Task: estimate the transition-state theory on r²SCAN+rVV10 result for the reaction RuO4 → RuO3* + O* at a full inhibitor layer of HCOOH (bound by HCOOH → CHO2* + ½ H2; 7.6 per nm²), less one molecule per cell, on clean Ru(0001) surface (A = 1.57 nm², P = 10 Pa) (remark: not checked against measurements; its electronic state is in doubt; the inhibitors move aside, over an unknown barrier; with estimated vibrations).
Answer: Arrhenius activation energy of the reaction from the adsorbed state at 250 °C 0.91 eV, log10(A / s⁻¹) for the reaction from the adsorbed state at 250 °C 13.2, log10 of the surface reaction rate constant relative to the adsorbed state, k in s⁻¹, T = 250 °C 4.4, lg(k$_{rev}$/s⁻¹), T = 250 °C 6.8 and lg(r$_f$ / s⁻¹) per site, reverse reaction excluded, T = 250 °C 4.0

Q: What does r²SCAN+rVV10 give for CO adsorbed on the α-cristobalite SiO$_2$ (101) surface with 2.4 OSiMe3 nm⁻² and 2.4 OH nm⁻² (intact molecule, surface coverage 0.61 nm^-2) (remark: one of several forms of this termination)?
A: The minimum nonbonded C(ads)···H(surf) distance is 2.12 Å and the largest change in carbon-oxygen bond length on adsorption is -0.001 Å.

Task: estimate the RPBE result for cobalt at the [1$\bar{1}$0] tilt Σ11 (113) symmetric coincidence-site-lattice grain boundary in FCC Cu (Γ = 1/0.85 atoms/nm²) (remark: the same calculation in r2SCAN missed its lab check).
Answer: minimum segregation energy over all sites, relative to a substitutional site in bulk Cu (negative if bound) 0.01 eV

Task: estimate the DD-PBE0 on HSE06 geometries result for a vacancy–H defect pair (v$_\text{Si}$–H$_\text{i}$) in diamond cubic Si (charge 0, spin 1/2, about Cs symmetry, nucleus: Si with 4 Si at 2.35 to 2.36 Å, 5.89 Å from the atom with the most spin).
Answer: net spin within the atom's Voronoi cell 0.016 electrons

Task: estimate the harmonic transition-state theory on rev-vdW-DF2 result for the fragmentation of adsorbed SiClCH3 into CH3 and SiCl adspecies on Si-terminated Mo3Si(110) (remark: this method missed its lab check on barriers).
Answer: log10(k$_1$/s⁻¹), forward step, T = 200 °C -0.5, log10(k$_1$/s⁻¹), forward step, T = 300 °C 1.8, log10(k$_1$/s⁻¹), forward step, T = 400 °C 3.4 and common logarithm of the rate constant of the back reaction in s⁻¹ per site, at 300 °C and unit coverages 3.0

Task: estimate the LAK on r²SCAN geometries result for an O atom (neighbours Zn at 1.88 Å (which has 3 O), Zn at 1.94 Å (4 O), In at 2.12 Å (4 O); 2.99 Å from the defect) at an O vacancy (charge +1; the missing O was bonded to 3 In; nearest metals In at 2.2 Å, In at 2.3 Å, In at 3.0 Å, Zn at 3.2 Å and In at 3.7 Å) in amorphous InGaZnO$_4$ with a low mass density of 4.75 g cm⁻³ (remark: not checked against measurements; a learned potential made the glass; this form is never the stable one in HSE06).
Answer: isotropic component of the ¹⁷O hyperfine tensor -75.7 MHz, smallest-magnitude ¹⁷O A-tensor principal component -68.6 MHz, principal ¹⁷O HFCC (middle in magnitude) -68.6 MHz and principal ¹⁷O hyperfine coupling constant of largest magnitude -89.9 MHz

Task: estimate the LC-ωPBE-D3(BJ)/SMD//B3LYP-D4 result for the aqueous cleavage of the Si-H bond of Si-H on the dimer of a nine-atom cage cut from Si(100) and capped with H (a cluster model of silicon) by OH⁻ (3 additional explicit H₂O, etchant at 1 mol L⁻¹, associative reaction path) (remark: this method missed its lab check).
Answer: ΔG of the reactant complex vs. separated reactants (25 °C) 30.1 kJ/mol, G$_{rel}$ of the 1st TS (forming Si–O bond, 25 °C, zero at separated reactants) 59.0 kJ/mol, ΔG for forming the first intermediate, an adduct, from the separate reactants at 25 °C 44.6 kJ/mol, ΔG$_{TS2}$ relative to the free reactants (Si-H breaking, T = 25 °C) 81.8 kJ/mol, G(INT2) − G(separated reactants) at 25 °C (bond broken, new group on the center) 66.7 kJ/mol and G(product complex) − G(separated reactants) at 25 °C -53.2 kJ/mol

Q: What does r²SCAN on r²SCAN+rVV10 geometries give for a surface Mo atom (bonded to 2 O and 10 Mo, and to O of the adsorbate; 1.1 Å below the adsorbate-free surface's top heavy atom) beside reacted N2O (split into N2 (on Mo) and O (on Mo)) on Mo(110)-(2×1)-O (θ = 1/2, 3-fold hollow sites) (θ = 0.89 nm⁻²) (remark: other products may be lower)?
A: The Bader charge on Mo in the ground state is 0.95 e and the Bader charge on Mo in the core-hole state, including the charge of the hole is 0.49 e.